Calculated properties

According to r²SCAN + spin-orbit coupling + Boltzmann transport with a constant mean free path, Li13Sn5 in P-3m1 (r2SCAN structure) (remark: the same calculation in r2SCAN missed its lab check; so anisotropic that a polycrystal's value can lie far from the mean) has a Hall carrier concentration nH at 295 K (from the magnitude of the mean RH) of 1.53 ×10²² cm⁻³ and a Hall-effect mobility at 295 K per nm of carrier mean free path of 1.58 cm²/Vs. According to harmonic transition-state theory on optB88-vdW//rev-vdW-DF2, the reaction SiClN(C(CH3)(NCH3))(CH3)* → Me-amd* + SiCl* on Si-terminated MnP-type RhSi(011) (axes b < a < c) (Me-amd: N,N'-dimethylacetamidinate) (remark: the same calculation in rev-vdW-DF2 missed its lab check on barriers; a lower minimum than the products' lies just after the saddle) has a log₁₀(k_−1/s⁻¹), reverse step, per site with θ = 1 for each reacting adsorbate, T = 300 °C of 10.4. At the DFT-LDA level, vacancy-compensated Ca-doped Pca2₁ Hf₀.₅Zr₀.₅O₂, Ca on 3.12% of cation sites and vacancies on 1.56% of O sites (one Zr₁₆Hf₁₅CaO₆₃ quasi-random supercell as a single-domain (111) film, equibiaxial strain of +1%, Voigt axes set with 1 on the long axis and 3 on the polarization vector counted from the fluorite structure) (remark: not checked against measurements) shows an effective d33 of a film clamped by its substrate, along the film normal of -0.59 pm/V. At the ωB97M-V/SMD//B3LYP-D4 with no outer waters level, [VF₄(H₂O)₂]²⁻(aq) (distorted octahedral, quartet) shows a V charge in Knizia's intrinsic atomic orbital scheme of 1.16 e, an average F ligand charge (IAO) of -0.80 e, an IAO group charge averaged over the water ligands of 0.03 e, an IAO partial charge of the most positively charged hydrogen atom of 0.415 e and a Nα − Nβ on V of 2.90.